{"compound": "perovskite CaNbO3", "method": "DFT-r2SCAN", "ħω_p (r²SCAN) [eV]": 4.06, "ρ(300 K) for 8 nm × 8 nm wire from r2SCAN [μΩ cm]": 35.9, "ρph(77 K) from Ziman's formula with r2SCAN [μΩ cm]": 1.58, "Drude relaxation time at 300 K (r2SCAN) [fs]": 12.4, "temperature coefficient of resistivity (TCR) due to electron-phonon scattering at 300 K, calculated with r2SCAN [% per K]": 0.463, "resistivity anisotropy ρ_max/ρ_min (r2SCAN)": 1.25}
{"compound": "Ti5Cd2C3 (titanium cadmium carbide)", "space_group": "R-3m, #166", "method": "DFT-PBEsol", "net magnetic moment μ [μB/atom]": 0.00}
{"compound": "Rh2WO6 (rhodium tungsten oxide)", "space_group": "P42/mnm, #136", "method": "r2SCAN+U", "electronic contribution to the dielectric constant": 10.44, "lowest Γ-point optical vibrational wavenumber [cm^-1]": 94, "highest zone-centre phonon wavenumber with the longitudinal-optical (LO) correction [cm^-1]": 829}
{"compound": "NiIr2S4", "space_group": "Fd-3m", "method": "DFT-r2SCAN", "net magnetic moment μ [μB/atom]": 0.00}
{"compound": "CaAg2Si2 (calcium silver silicide)", "space_group": "I4/mmm, #139", "system": "(101) face", "method": "DFT-r2SCAN", "γ_surf [J m⁻²]": 1.05}
{"compound": "YRhSi2 (yttrium rhodium silicide)", "space_group": "Cmcm, #63", "system": "(111) face", "method": "r2SCAN+rVV10", "γ_surf [J m⁻²]": 1.66}
{"compound": "InSnS2 (indium tin sulfide)", "space_group": "R-3m, #166", "system": "(01-15) face", "method": "r2SCAN+rVV10", "remark": "perhaps lowered by a distortion", "γ_surf [J m⁻²]": 0.14}
{"compound": "Hf2Co2SnSb (hafnium cobalt tin antimonide)", "space_group": "P-4m2, #115", "system": "double counting: fixed, bands: r2scan, kelvin: 600, wavelength: 5000", "method": "r2SCAN+DMFT at 600 K with no U on the anions and a fixed double counting", "band gap in the paramagnetic state (DMFT optics) [eV]": 0.0, "R(5000 nm) from DMFT [%]": 88, "solar absorptance αs of a planar surface (DMFT) [%]": 58}
{"compound": "MgBe2Cl6 (magnesium beryllium chloride)", "space_group": "I-42d, #122", "method": "DFT-r2SCAN", "largest principal value of the r2SCAN BTE lattice thermal conductivity tensor at 300 K [W/m-K]": 1.26}
{"compound": "nitrosonium tetrafluoroborate", "space_group": "P212121, #19", "system": "(001) face", "method": "r2SCAN+D3", "γ_surf [J m⁻²]": 0.18}
{"compound": "pyrite-type zinc fluoride", "experiment": "ZnF2 (rutile, P42/mnm): highest zone-centre phonon 522 cm⁻¹ (single crystal, B2g, Raman)", "method": "a learned potential, harmonic, on a structure that the potential relaxed and DFT didn't", "MLIP-predicted lowest ω_opt(Γ) (< 0 if imaginary) [cm^-1]": 99, "ML-potential frequency of the top Gamma-point phonon excluding the LO shift [cm^-1]": 466, "lowest phonon frequency at cell-doubling wavevectors from a machine-learning potential (negative if imaginary) [cm^-1]": 91, "largest imaginary phonon frequency from a machine-learning potential (given as negative, 0 if none) [cm^-1]": 0, "highest phonon frequency from a machine-learned interatomic potential [cm^-1]": 519, "⟨ωph⟩ (ML potential) [cm^-1]": 271}
{"compound": "Sc6Mg2Zn", "space_group": "I4/mmm", "system": "(107) surface", "method": "DFT (LDA)", "E_vac − EF [eV]": 3.81}